Simulation summary

Compound  Space group  Functional  Volume [Å³ per atom]
Y2Ni4AlSi3  P-4m2  BEEF-vdW  15
rhombohedral CdZn$_6$S$_7$  R3m  DFT-PBEsol  20
MgHg2S3  P-3m1  DFT-r2SCAN  20
tetragonal BeCu$_2$GeS$_4$  I$\bar{4}$  PET-OMat-S (machine-learned potential)  17